{"formula": "Ti5W4", "sg": "P-3m1", "case": "on the lattice of V5W4", "xc": "DFT-PBEsol", "resistivity from phonons at 300 K (in the basal plane) [μΩ cm]": 59.24, "resistivity from phonons at 300 K (along c) [μΩ cm]": 40.16, "electron-phonon coupling constant λ": 1.259, "electrons' mean free path at 300 K [nm]": 1.704}
{"formula": "ordered In0.5Al1.5NAs", "sg": "P3m1", "xc": "DFT-PBEsol", "remark": "doubtful", "resistivity from phonons at 300 K (in the basal plane) [μΩ cm]": 50.78, "resistivity from phonons at 300 K (along c) [μΩ cm]": 70.80, "electron-phonon coupling constant λ": 0.163, "electrons' mean free path at 300 K [nm]": 21.87}
{"formula": "Hf2Ru", "sg": "I4/mmm", "case": "on the lattice of Ti2Ru", "xc": "DFT-PBEsol", "resistivity from phonons at 300 K (in the basal plane) [μΩ cm]": 7.459, "resistivity from phonons at 300 K (along c) [μΩ cm]": 17.81, "electron-phonon coupling constant λ": 0.326, "electrons' mean free path at 300 K [nm]": 9.011}
{"formula": "Cu3Si", "sg": "I4/mmm", "xc": "DFT (r2SCAN)", "resistivity from phonons at 300 K (in the basal plane) [μΩ cm]": 5.397, "resistivity from phonons at 300 K (along c) [μΩ cm]": 6.924, "electron-phonon coupling constant λ": 0.260, "electrons' mean free path at 300 K [nm]": 16.64, "experiment": "Cu3Si (phase not stated): resistivity = 53 μΩ cm (film, 293 K)"}
{"formula": "TiNbAlN", "sg": "P-6m2", "xc": "DFT (r2SCAN)", "resistivity from phonons at 300 K (in the basal plane) [μΩ cm]": 19.18, "resistivity from phonons at 300 K (along c) [μΩ cm]": 69.71, "electron-phonon coupling constant λ": 0.382, "electrons' mean free path at 300 K [nm]": 5.864}
{"formula": "rock-salt HfN", "sg": "Fm-3m", "case": "+2% biaxial strain in the (111) plane, other dimensions held", "xc": "DFT (r2SCAN)", "resistivity from phonons at 300 K (in the basal plane) [μΩ cm]": 19.51, "resistivity from phonons at 300 K (along c) [μΩ cm]": 19.95, "electron-phonon coupling constant λ": 1.094, "electrons' mean free path at 300 K [nm]": 3.568, "experiment": "unstrained HfN (fcc, Fm-3m): resistivity = 33 μΩ cm; unstrained HfN (rock-salt, Fm-3m): resistivity = 33 μΩ cm (bulk, approximate)"}
{"formula": "CaScSb", "sg": "P4/nmm", "xc": "DFT (r2SCAN)", "remark": "doubtful", "resistivity from phonons at 300 K (in the basal plane) [μΩ cm]": 86.09, "resistivity from phonons at 300 K (along c) [μΩ cm]": 90.46, "electron-phonon coupling constant λ": 0.297, "electrons' mean free path at 300 K [nm]": 5.153}
{"formula": "TiTa5Pt2", "sg": "P-4m2", "xc": "DFT (r2SCAN)", "resistivity from phonons at 300 K (in the basal plane) [μΩ cm]": 115.3, "resistivity from phonons at 300 K (along c) [μΩ cm]": 117.3, "electron-phonon coupling constant λ": 0.931, "electrons' mean free path at 300 K [nm]": 2.550}
{"formula": "YScZn2", "sg": "P4/mmm", "xc": "DFT (r2SCAN)", "resistivity from phonons at 300 K (in the basal plane) [μΩ cm]": 31.04, "resistivity from phonons at 300 K (along c) [μΩ cm]": 58.79, "electron-phonon coupling constant λ": 0.388, "electrons' mean free path at 300 K [nm]": 4.138}
{"formula": "CaY2Pt3", "sg": "P4/mmm", "case": "on the lattice of CaSc2Pt3", "xc": "DFT-PBEsol", "resistivity from phonons at 300 K (in the basal plane) [μΩ cm]": 6.837, "resistivity from phonons at 300 K (along c) [μΩ cm]": 6.819, "electron-phonon coupling constant λ": 0.234, "electrons' mean free path at 300 K [nm]": 15.07}
{"formula": "MgTi2B6", "sg": "P6/mmm", "case": "on the lattice of MgSc2B6", "xc": "DFT-PBEsol", "resistivity from phonons at 300 K (in the basal plane) [μΩ cm]": 16.06, "resistivity from phonons at 300 K (along c) [μΩ cm]": 23.18, "electron-phonon coupling constant λ": 0.326, "electrons' mean free path at 300 K [nm]": 9.186}
{"formula": "ordered Hf0.5Ti0.5Ge", "sg": "R-3m", "xc": "DFT (r2SCAN)", "resistivity from phonons at 300 K (in the basal plane) [μΩ cm]": 32.35, "resistivity from phonons at 300 K (along c) [μΩ cm]": 25.82, "electron-phonon coupling constant λ": 0.204, "electrons' mean free path at 300 K [nm]": 12.27}
{"formula": "Pd2Ge", "sg": "P4/nmm", "xc": "DFT (r2SCAN)", "resistivity from phonons at 300 K (in the basal plane) [μΩ cm]": 25.61, "resistivity from phonons at 300 K (along c) [μΩ cm]": 39.32, "electron-phonon coupling constant λ": 0.304, "electrons' mean free path at 300 K [nm]": 13.09}
{"formula": "LaRh2Cu4", "sg": "I4/mmm", "xc": "DFT (r2SCAN)", "resistivity from phonons at 300 K (in the basal plane) [μΩ cm]": 48.79, "resistivity from phonons at 300 K (along c) [μΩ cm]": 34.50, "electron-phonon coupling constant λ": 0.545, "electrons' mean free path at 300 K [nm]": 2.918}
{"formula": "ScHfN", "sg": "P-6m2", "xc": "DFT (r2SCAN)", "resistivity from phonons at 300 K (in the basal plane) [μΩ cm]": 32.03, "resistivity from phonons at 300 K (along c) [μΩ cm]": 43.22, "electron-phonon coupling constant λ": 0.177, "electrons' mean free path at 300 K [nm]": 9.190}
{"formula": "MgZn6In", "sg": "P-6m2", "case": "on the lattice of MgCu6In", "xc": "DFT-PBEsol", "resistivity from phonons at 300 K (in the basal plane) [μΩ cm]": 8.046, "resistivity from phonons at 300 K (along c) [μΩ cm]": 6.509, "electron-phonon coupling constant λ": 0.383, "electrons' mean free path at 300 K [nm]": 12.35}
{"formula": "AgGaTe2", "sg": "R-3m", "xc": "DFT-PBEsol", "resistivity from phonons at 300 K (in the basal plane) [μΩ cm]": 31.57, "resistivity from phonons at 300 K (along c) [μΩ cm]": 32.55, "electron-phonon coupling constant λ": 0.889, "electrons' mean free path at 300 K [nm]": 3.719}
{"formula": "ZrWGeSi3", "sg": "P4mm", "case": "on the lattice of TaWGeSi3", "xc": "DFT (r2SCAN)", "resistivity from phonons at 300 K (in the basal plane) [μΩ cm]": 20.34, "resistivity from phonons at 300 K (along c) [μΩ cm]": 28.61, "electron-phonon coupling constant λ": 0.561, "electrons' mean free path at 300 K [nm]": 9.535}
{"formula": "Zr2CN", "sg": "P6_3/mmc", "xc": "DFT (r2SCAN)", "resistivity from phonons at 300 K (in the basal plane) [μΩ cm]": 46.15, "resistivity from phonons at 300 K (along c) [μΩ cm]": 37.85, "electron-phonon coupling constant λ": 0.797, "electrons' mean free path at 300 K [nm]": 3.155}
{"formula": "MoNi3", "sg": "P63/mmc", "xc": "DFT (r2SCAN)", "resistivity from phonons at 300 K (in the basal plane) [μΩ cm]": 24.32, "resistivity from phonons at 300 K (along c) [μΩ cm]": 100.3, "electron-phonon coupling constant λ": 0.488, "electrons' mean free path at 300 K [nm]": 4.282}
{"formula": "Ti2TaMo3", "sg": "P4mm", "xc": "DFT-PBEsol", "remark": "doubtful", "resistivity from phonons at 300 K (in the basal plane) [μΩ cm]": 18.94, "resistivity from phonons at 300 K (along c) [μΩ cm]": 55.25, "electron-phonon coupling constant λ": 0.847, "electrons' mean free path at 300 K [nm]": 3.453}
{"formula": "CaAg5Si", "sg": "P4/mmm", "case": "on the lattice of CaPd5Si", "xc": "DFT-PBEsol", "resistivity from phonons at 300 K (in the basal plane) [μΩ cm]": 8.659, "resistivity from phonons at 300 K (along c) [μΩ cm]": 10.53, "electron-phonon coupling constant λ": 0.303, "electrons' mean free path at 300 K [nm]": 12.47}
{"formula": "α-ThSi2-type SrSi2", "xc": "DFT-PBEsol", "resistivity from phonons at 300 K (in the basal plane) [μΩ cm]": 24.49, "resistivity from phonons at 300 K (along c) [μΩ cm]": 46.50, "electron-phonon coupling constant λ": 0.361, "electrons' mean free path at 300 K [nm]": 8.724}
{"formula": "YNiAl", "sg": "P-62m", "xc": "DFT-PBEsol", "resistivity from phonons at 300 K (in the basal plane) [μΩ cm]": 69.43, "resistivity from phonons at 300 K (along c) [μΩ cm]": 24.03, "electron-phonon coupling constant λ": 0.518, "electrons' mean free path at 300 K [nm]": 3.237}
{"formula": "MoRuAl", "sg": "I4mm", "xc": "DFT (r2SCAN)", "resistivity from phonons at 300 K (in the basal plane) [μΩ cm]": 13.42, "resistivity from phonons at 300 K (along c) [μΩ cm]": 20.18, "electron-phonon coupling constant λ": 0.365, "electrons' mean free path at 300 K [nm]": 9.985}
{"formula": "Zr2Mo3Al", "sg": "R-3m", "case": "on the lattice of Zr2V3Al", "xc": "DFT-PBEsol", "resistivity from phonons at 300 K (in the basal plane) [μΩ cm]": 13.30, "resistivity from phonons at 300 K (along c) [μΩ cm]": 27.45, "electron-phonon coupling constant λ": 0.393, "electrons' mean free path at 300 K [nm]": 6.266}
{"formula": "Nb3Au2", "sg": "I4/mmm", "xc": "DFT-PBEsol", "resistivity from phonons at 300 K (in the basal plane) [μΩ cm]": 22.78, "resistivity from phonons at 300 K (along c) [μΩ cm]": 33.42, "electron-phonon coupling constant λ": 0.468, "electrons' mean free path at 300 K [nm]": 5.671}
{"formula": "Y2LiSi2", "sg": "P4/mbm", "xc": "DFT (r2SCAN)", "resistivity from phonons at 300 K (in the basal plane) [μΩ cm]": 47.69, "resistivity from phonons at 300 K (along c) [μΩ cm]": 81.70, "electron-phonon coupling constant λ": 0.503, "electrons' mean free path at 300 K [nm]": 3.774}
{"formula": "Cu3Zn", "sg": "I4/mmm", "xc": "DFT-PBEsol", "resistivity from phonons at 300 K (in the basal plane) [μΩ cm]": 2.740, "resistivity from phonons at 300 K (along c) [μΩ cm]": 2.629, "electron-phonon coupling constant λ": 0.191, "electrons' mean free path at 300 K [nm]": 25.78}
{"formula": "Ru5Pt3", "sg": "P-6m2", "xc": "DFT (r2SCAN)", "resistivity from phonons at 300 K (in the basal plane) [μΩ cm]": 12.54, "resistivity from phonons at 300 K (along c) [μΩ cm]": 36.30, "electron-phonon coupling constant λ": 0.611, "electrons' mean free path at 300 K [nm]": 4.305}
{"formula": "LaCuZn2", "sg": "R3m", "case": "on the lattice of LaPtZn2", "xc": "DFT (r2SCAN)", "resistivity from phonons at 300 K (in the basal plane) [μΩ cm]": 45.40, "resistivity from phonons at 300 K (along c) [μΩ cm]": 187.9, "electron-phonon coupling constant λ": 1.156, "electrons' mean free path at 300 K [nm]": 3.619}
{"formula": "Ni5AlAs", "sg": "P4/mmm", "xc": "DFT (r2SCAN)", "resistivity from phonons at 300 K (in the basal plane) [μΩ cm]": 13.80, "resistivity from phonons at 300 K (along c) [μΩ cm]": 9.033, "electron-phonon coupling constant λ": 0.074, "electrons' mean free path at 300 K [nm]": 29.60}